Simulation summary

Compound  Symmetry  Case  Theory  Remark  Result
Si$_{2}$Te$_{3}$ (silicon sesquitelluride)  P-31m  -  LDA (VWN)  -  DOS within ~0.2 eV of E$_{F}$ 0.374 states/eV per atom
Co$_{3}$Si  Pm-3m  spin-polarized, FM  PBEsol+SOC  -  DOS within ~0.4 eV of E$_{F}$ 1.485 states/eV per atom; maximum atom-resolved spin moment 0.355 μB; largest orbital moment magnitude on any atom 0.026 μB
Ge2STe  I-42d  -  r²SCAN  -  DOS within ~0.2 eV of E$_{F}$ 0.369 states/eV per atom
AuPdNiGa  Pmmm  -  GGA-PBEsol  doubtful: it relaxed to a cell whose proportions differ from the given one's by over 8%  lowest zone-centre optic mode frequency (negative when imaginary) 84.15 cm^-1; reflectance at 589 nm 63.81 %; real part of the complex refractive index at 589 nm 2.966; imaginary refractive index (589 nm) 4.129; real part of the complex refractive index at 193 nm 1.541; imaginary refractive index (193 nm) 1.861
Li$_{3}$In$_{2}$  R-3m  +0.5% equibiaxial strain in (0001)  r²SCAN  -  DOS within ~0.2 eV of E$_{F}$ 0.202 states/eV per atom; strain energy 0.092 meV per atom; mean in-plane stress (negative in compression) 0.541 GPa
CaPdAs  P-6m2  -  SOGGA  -  ΔE$_{f}$ -0.92 eV/atom
VTe$_{2}$ (vanadium(IV) telluride)  R3m  -  HSE06+D3(BJ)  -  DOS within ~0.2 eV of E$_{F}$ 0.130 states/eV per atom; degree of spin polarisation around E$_{F}$ 89.01 %; maximum atom-resolved spin moment 1.452 μB
ScGa5B2N8  P3m1  -  PET-OMat-S (machine-learned potential)  -  lowest zone-centre optic mode frequency (negative when imaginary) -143.1 cm^-1
Li$_{2}$GeCl$_{4}$  I4/mmm  -  BEEF-vdW  -  average electron effective mass 0.31 mₑ
KLaSn2O6  P4/mmm  +2.4% uniaxial strain along [100], other dimensions held  SCAN  doubtful  orientationally averaged effective hole mass (harmonic average) 1.858 mₑ
HfSnPt$_{2}$S$_{8}$  C2/m  C2/m configuration, 33% heteroatomic pairs  PET-OMAD-S+D3(BJ) (machine-learned potential)  -  total energy minus that of the C2/m configuration in which 67% of pairs are unlike -26.57 meV per atom
SrTaO$_{3}$  I4/mcm  +1.5% [110] uniaxial strain  r²SCAN  -  cell volume per atom 13.3 Å^3/atom
Ta$_{2}$V$_{2}$CrRh  P-1  -  PET-OMat-S (machine-learned potential)  -  polycrystalline transverse sound velocity 2.634 km s⁻¹; Debye temperature (elastic) 357.2 K
WV$_{3}$O$_{8}$  Cmmm  -  GGA-PBEsol  -  net spin moment 0.37 μ_B/atom
SiCl4  I-43m  at 1.5 GPa  r2SCAN+D3(BJ)  -  absorption edge at α = 10 μm⁻¹ 6.840 eV; reflectance at 589 nm 7.001 %; real part of the complex refractive index at 589 nm 1.720; imaginary refractive index (589 nm) 0.000; real part of the complex refractive index at 193 nm 2.137; imaginary refractive index (193 nm) 0.004
RuPt$_{2}$Al$_{4}$  C2/m  -  GGA-PBEsol  -  ΔE$_{f}$ -0.57 eV/atom